Simulation summary

| formula | symmetry | system | functional | remark | surface energy [J/m²] |
|---|---|---|---|---|---|
| ordered Ge0.1875Si0.8125 | P1, no. 1 | (0 0 1)-oriented surface | r2SCAN meta-GGA | may be polar | 1.53 |
| Zr8O3N2 | C2/m, no. 12 | (2 2 -1)-oriented surface | r2SCAN meta-GGA | - | 1.82 |
| AgCu2SbS4 | I-42m, no. 121 | (1 0 2)-oriented surface | r2SCAN meta-GGA | - | 0.35 |
| ReAlGe | I4mm, no. 107 | (0 0 1)-oriented surface | r2SCAN meta-GGA | may be polar | 2.06 |